Computed values

α-Al2O3, nitrogen interstitial (N_i), charge 0, spin 1/2, about C1 symmetry, nucleus: Al with 5 O at 1.80 to 2.00 Å and 1 N at 2.04 Å, 2.04 Å from the atom with the most spin; r2SCAN on HSE06 geometries; quadrupole coupling eQVzz/h of ²⁷Al -3.67 MHz; net spin on the atom (in its Voronoi cell) 0.029 electrons
wurtzite AlN [P63mc], N on Al's site, charge +1, spin 1/2, about Cs symmetry, nucleus: Al with 4 N at 1.86 to 2.09 Å, 3.09 Å from the atom with the most spin, mean of 2 alike; DD-PBE0 on HSE06 geometries; quadrupole coupling eQVzz/h of ²⁷Al 10.9 MHz; net spin on the atom (in its Voronoi cell) 0.005 electrons